DFT results

* Ag2RuNbO6 (No. 5): r2SCAN meta-GGA formation energy -1.38 eV/atom